Compound, Symmetry, Case, Method, Remark, E_form [eV]
orthorhombic Au3Zr, #59, "neutral Au monovacancy (site 1 of 2), 32-atom simulation cell, Zr-rich chemical potentials", r2SCAN+D3(BJ)-ATM, doubtful: it includes the strain energy of another functional's geometry, 0.63
ZrTaV4, F-43m, "neutral V vacancy, 24-atom cell, from the pure elements", r2SCAN, -, 2.23
monoclinic GaIn2Sc5N8, #8, "neutral N monovacancy (site 6 of 8), 32-atom supercell, referenced to the pure elements", r2SCAN+D3(BJ), doubtful: it includes the strain energy of another functional's geometry, 3.14
tetragonal Ru4Sc3Si, #123, "neutral Sc monovacancy (14-fold site), 32-atom supercell, referenced to the pure elements", PBEsol, -, 4.67
monoclinic CuAu3Mg, #15, "neutral Cu-on-Mg antisite, 30-atom supercell, referenced to the pure elements", PBEsol, -, 1.28
tetragonal NiCeB4, #139, "neutral Ni-on-B antisite (3-fold site), 24-atom supercell, referenced to the pure elements", mBEEF, doubtful: it includes the strain energy of another functional's geometry, 1.62
monoclinic ordered CdSe0.75Te0.25, #6, "neutral Se monovacancy (site 3 of 3), 32-atom supercell, referenced to the pure elements", PBEsol, -, 2.70
triclinic Ni13Cr2, #2, "neutral Ni monovacancy (site 5 of 7), 30-atom simulation cell, Ni-rich chemical potentials", r2SCAN, "doubtful: the cells may be in different spin or electronic states, so their differences needn't come from the stated change", 0.15
hexagonal CuPtNb, #187, "neutral Nb monovacancy, 36-atom supercell, referenced to the pure elements", r2SCAN+SOC, doubtful, 3.32
monoclinic GeSi8C, #8, "neutral C monovacancy, 60-atom supercell, referenced to the pure elements", r2SCAN, -, 1.30
NiAg2Al4, I4mm, "neutral Al vacancy (next to 4 Ni), 35-atom cell, from the pure elements", HSE06, doubtful: it includes the strain energy of another functional's geometry, 1.21
trigonal Na2SO3, #147, "neutral O monovacancy, 36-atom supercell, referenced to the pure elements", PBEsol, -, 3.98